When a lattice N atom given an initial recoil energy in Si3N4 (β-Si3N4 structure, off the threefold axes, bonded to 3 Si, 182-atom cell at 0 K, kicked along [0.1 -0.05 -0.05 1], 38° from pointing at a bonded neighbour, on a line that passes 1.1 Å from the Si atom 1.4 Å ahead, one trajectory after a recoil of 20.6 eV) is calculated with r2SCAN molecular dynamics, the distance between the recoiling atom and its original site 27.45 fs into the recoil is 2.26 Å, the distance between the recoiling atom and its original site 40.28 fs into the recoil is 2.44 Å, the distance between the recoiling atom and its original site 57.82 fs into the recoil is 2.61 Å, the distance between the recoiling atom and its original site 89.27 fs into the recoil is 2.97 Å, the distance between the recoiling atom and its original site 131.37 fs into the recoil is 3.46 Å and the distance between the recoiling atom and its original site 194.53 fs into the recoil is 3.90 Å.